DFT results

Formula & Space group & System & Method & Remark & Result \\
\hline
L12 Cu$_3$Au & - & - & r²SCAN+SOC & not checked against measurements & ballistic conductance per area (across the (001) plane) 0.739 ×10¹⁵ S/m²; ballistic conductance per area (across the (110) plane) 0.789 ×10¹⁵ S/m²; ballistic conductance per area (across the (111) plane) 0.787 ×10¹⁵ S/m²; ballistic conductance per area (mean over all planes) 0.770 ×10¹⁵ S/m² \\
amorphous Al$_2$O$_3$ film surface with an areal OH density of 7.2/nm² & - & tetrakis(tert-butoxo)hafnium adsorbed, 2.22 nm² cell, gas at 10 Pa & transition-state theory on r²SCAN+rVV10 & not checked against measurements; includes a surface proton's move; one patch of a glass that a learned potential made; the slab has a lower form & log10 of the equilibrium fractional coverage by the intact molecule, ignoring reactions (250 °C) -0.5 \\
amorphous SiO2 with 4.1 OH per nm² & - & reaction Ru(tmm)(CO)3 → Ru(tmm)(CO)2* + CO (Ru(tmm)(CO)3 = tricarbonyl(trimethylenemethane)ruthenium) at a full inhibitor layer of (tert-butyl)(dimethylamino)dimethylsilane (bound by SiMe2(tBu)(NMe2) + H* → SiC6H15* + C2H7N; 2.1 per nm²), less one molecule per cell,, 1.45 nm² cell & ωB97M-V//r²SCAN+rVV10 & not checked against measurements; one patch of a glass that a learned potential made; the slab has a lower form & transition-state energy (relative to the separated reactants) 0.90 eV; activation barrier (from the adsorbed state) 1.65 eV; shift of the transition-state energy by the inhibitor (inhibited less uninhibited surface, each at its best site) 0.06 eV; reaction energy (from the separated reactants to the adsorbed products) 0.59 eV; reaction energy (from the separated reactants to the separated products) 0.80 eV \\
dissociation of MnOBr into MnBr and O in the gas phase & - & - & r²SCAN-D4//ωB97X-D3(BJ) & not checked against measurements & bond dissociation energy at 0 K 4.25 eV \\
polar orthorhombic (Pca21) Hf$_{0.5}$Zr$_{0.5}$O$_2$ with Cd on 9.38% of the cation sites and compensating vacancies on 4.69% of the O sites & - & stress-free, one quasi-random Zr15Hf14Cd3O61 cell, uniform polarization reversal with oxygen crossing the cation planes, through Pbcm & r²SCAN+rVV10 & the polar phase is strongly distorted; a more distorted form of the stress-free polar phase is lower & mean travel of the anions relative to the cations 0.799 Å; effective charge of an anion over its travel -1.99 e \\
gas-phase reaction SiH2Cl2 + H2O → SiH2Cl(OH) + HCl & - & - & r²SCAN-D4//PBE0-D3(BJ) & - & reaction enthalpy at 298 K -8.4 kJ/mol \\
H$_3$PO$_4$-assisted hydrolysis of the Si–N bond of Si(OH)-NH at a corner of the Si$_4$(NH)$_6$ cage (silicon nitride cluster model, other corners H-terminated) in aqueous solution & - & 3 further explicit waters, etchant at 1 mol/L, associative path & B3LYP-D4/C-PCM & this method missed its lab check; ωB97M-V's Si-N barriers are far below those from measured etch rates & Gibbs energy rise at 25 °C (between the two points that set ωB97M-V's barrier) 53.6 kJ/mol \\
conversion of surface-bound Me-amd and HCOOH into surface-bound HMe-amd and HCOO on copper (111) & - & HMe-amd: N,N'-dimethylacetamidine, Me-amd: N,N'-dimethylacetamidinate & rev-vdW-DF2 & not checked against measurements & reaction energy (each species adsorbed separately) -0.39 eV \\
MoF6 adsorbed on Mo(110) precovered with 3.6 C2H5 per nm² & - & 1.12 nm² cell & RPBE//rev-vdW-DF2 & the same calculation in rev-vdW-DF2 missed its lab check on clean surfaces; the layer rearranges into a higher form than its reference, and a lower one may exist & adsorption energy (negative if bound) -1.04 eV \\
gas-phase dissociative ionization e⁻ + SiH3(OSiMe3) → SiH3⁺ + OSiMe3 + 2 e⁻ & - & - & ωB97M-V//ωB97X-D3(BJ) & not checked against measurements & thermochemical threshold energy at 0 K 13.48 eV \\
tetragonal (P42/nmc) HfO2 with Ta on 3.12% of the cation sites and N on 1.56% of the anion sites & - & stress-free, one quasi-random Hf31TaO63N cell & GGA-PBEsol & the same calculation in r2SCAN+rVV10 missed its lab check; the tetragonal cell is distorted, and is tetragonal only on average; the cell is held, and may deform if free; functionals disagree widely & mean static permittivity (at fixed strain) 29.3; lowest principal static permittivity (at fixed strain) 18.7; middle principal static permittivity (at fixed strain) 27.7; highest principal static permittivity (at fixed strain) 41.4 \\
clean Si(001)-(2×1) with a subsurface Sb atom under the reaction site & - & reaction PH3(g) → PH2* + H* (dissociative adsorption) at the two atoms of one dimer (bare Si and bare Si), 2.36 nm² cell & r²SCAN+rVV10 & - & zero-point correction to the activation barrier (from the adsorbed state) -0.10 eV; zero-point correction to the transition-state energy (relative to the separated reactants) 0.00 eV; zero-point correction to the adsorption energy before reaction 0.10 eV; zero-point correction to the reaction energy (from the separated reactants to the product) 0.06 eV \\
gas-phase ion-pair formation e⁻ + RhCp(cod) → Rh(cod)⁺ + Cp⁻ + e⁻ & - & cod: 1,5-cyclooctadiene & B2GP-PLYP-D3(BJ)//ωB97X-D3(BJ) & not checked against measurements & thermochemical threshold energy at 0 K 8.42 eV \\
the gas-phase dissociation CoCl2(tmeda) → CoCl2 + tmeda & - & tmeda: tetramethylethylenediamine & PBE0-D3(BJ)//ωB97X-D3(BJ) & not checked against measurements & bond dissociation energy at 0 K 2.25 eV \\
Ge & - & germanium self-interstitial, at the measured lattice, charge +1, spin 1/2, about Cs symmetry, nucleus: Ge with 4 Ge at 2.41 to 2.55 Å, part of the defect and with the most spin & HSE & this charge is never the stable one; the isotropic part lacks core polarization & principal ⁷³Ge hyperfine value (smallest in size) -54.9 MHz; principal ⁷³Ge hyperfine value (middle in size) -56.5 MHz; principal ⁷³Ge hyperfine value (largest in size) -117 MHz \\
TiAl3 & I4/mmm & Mo on Ti's site, rich limits set by the pure elements or spontaneous vacancies, ignoring other compounds & r²SCAN & not checked against measurements & solution energy (Ti-rich, Mo from bulk Mo) 0.12 eV; solution energy (Al-rich, Mo from bulk Mo) -1.62 eV \\